Calculated properties

Crystal, System, Method, Central-atom-to-ligand Pt-N distance [Å], IAO partial charge of the central Pt atom [e], Central-atom Pt charge from Bader charge analysis [e]
gaseous Pt(Me-amd)2, "Me-amd: N,N'-dimethylacetamidinato", PBE0-D3(BJ), 2.031, 0.61, 0.72